Formula	Space group	System	Method	Remark	Maximum zone-center phonon frequency (no LO-TO splitting) [cm^-1]
Sc<sub>2</sub>GeSe<sub>4</sub>	Fd-3m	-	SevenNet-0 (machine-learned potential)	without LO-TO splitting	214
zinc silicon nitride	R3m	on the lattice of ZnGeN2	PET-MAD-S 1.6 (machine-learned potential)	without LO-TO splitting	952
IrSb	F-43m	-	PET-MAD-S 1.6 (machine-learned potential)	without LO-TO splitting	214
Co<sub>5</sub>CuGe<sub>3</sub>	P6<sub>3</sub>/mcm	-	PET-OMat-S (machine-learned potential)	without LO-TO splitting	316